ωB97M-V//ωB97X-D3(BJ) gives gaseous VOCl (name: chlorooxovanadium) a weight of V-centered 4s orbitals in the relaxed anion's excess-electron orbital of 52 %, a weight of V-centered 3d orbitals in the relaxed anion's excess-electron orbital of 29 %, a weight of O-centered 2p orbitals in the relaxed anion's excess-electron orbital of 8 %, a share of the attached electron's orbital in the relaxed anion not accounted for by the isolated atoms' occupied shells of 10 % and a r_rms of the extra electron's orbital in the relaxed anion of 1.9 Å.

ωB97M-V//ωB97X-D3(BJ) predicts that gaseous VO(OiPr) (name: isopropoxooxovanadium) has a weight of V-centered 4s orbitals in the relaxed anion's excess-electron orbital of 55 %, a weight of V-centered 3d orbitals in the relaxed anion's excess-electron orbital of 26 %, a weight of O-centered 2p orbitals in the relaxed anion's excess-electron orbital of 7 %, a share of the attached electron's orbital in the relaxed anion not accounted for by the isolated atoms' occupied shells of 12 % and a r_rms of the extra electron's orbital in the relaxed anion of 1.9 Å.